With DD-PBE0, we obtain for hydrogen interstitial (H_i) in amorphous In-W oxide with In:W = 14:1 (remark: a learned potential made the glass; not checked against measurements) a standard deviation over sites of the lowest single-hop barrier (charge +1, the proton moves to another O) of 0.24 eV.
Calculations on Be on B's site next to a vacancy of N in h-BN (P63/mmc) (at the measured lattice, charge +1, spin 1/2, about Cs symmetry, nucleus: Be with 3 N at 1.56 to 1.92 Å, part of the defect, 3.0 Å from the atom with the most spin) with HSE06 (remark: this charge is never the stable one) yield a principal ⁹Be hyperfine value (smallest in size) of -0.79 MHz, a principal ⁹Be hyperfine value (middle in size) of 1.66 MHz and a principal ⁹Be hyperfine value (largest in size) of 1.70 MHz.